Calculated properties

- Ag3 Al4 Ba2 Sn1 (space group C222): HSE06 N(E) within ~0.4 eV of EF 0.448 states/eV per atom
- Al1 Mg1 Sc1 Y1 (space group F-43m), neutral v_Mg defect, 32 atoms/cell: r²SCAN-L N(E) within ~0.4 eV of EF 0.709 states/eV per atom
- Sr2Cu2Zn (space group C2/m): r2SCAN N(E) within ~0.4 eV of EF 0.481 states/eV per atom, arithmetic mean of the Voigt and Reuss shear moduli 16.66 GPa, VRH Young's modulus 43.10 GPa, polycrystalline Poisson's ratio ν (Hill average) 0.294, polycrystalline longitudinal sound velocity 3.396 km s⁻¹, polycrystalline transverse sound velocity 1.835 km s⁻¹
- Cu1 Nb3 (space group P4/nmm), neutral Cu_Nb defect (next to 1 Cu and 13 Nb), 32 atoms/cell: r2SCAN N(E) within ~0.4 eV of EF 0.788 states/eV per atom